DFT results

Compound  Symmetry  Theory  Remark  Electron effective mass [m_e]
CaHfN₂  I4₁/amd, no. 141  r2SCAN  -  0.18
Ga₂Al₃P₂Sb₃  R3m, no. 160  r2SCAN+SOC  -  0.22
KAcPH  P4/nmm, no. 129  r2SCAN  -  0.89
CsNa₂InCl₆  R3, no. 146  LDA  -  0.64
ZnSc2SeS3  Cm  PBEsol+U  -  1.54
BeZnGe₂Sb₃P  P1, no. 1  HSE06  doubtful  0.19
In2Sb2TeSe5  Pm  r2SCAN+D3(BJ)  -  0.21
In₃GaAl₃P₇  R3m, no. 160  PBEsol  -  0.15
AuAlS₂  I4̄2d, no. 122  TM  -  0.19
K₂Ba₂GaBO₆  Cm, no. 8  r2SCAN  -  0.62
AgCuAl2Se4  I-4  vdW-DF2  -  0.09
Ra2SrBr6  P-62m  LAK  -  0.46
Mg₂YSbO₆  R3̄, no. 148  HSE06  -  0.42
ordered ZnSe₀.₁₂₅Te₀.₈₇₅  P3m1, no. 156  AM05  -  0.11
Sc₂SiGeTe₆  R3, no. 146  rev-vdW-DF2  -  0.77
CsKBi2O5  P1  WC  doubtful  1.11